| crystal | symmetry | theory | remark | total energy with respect to the P1 configuration with 100% unlike-atom pairs [meV per atom] |
|---|---|---|---|---|
| CdHgV2O6 | P1 | HSE06 | doubtful: it includes the strain energy of another functional's geometry | 6.200 |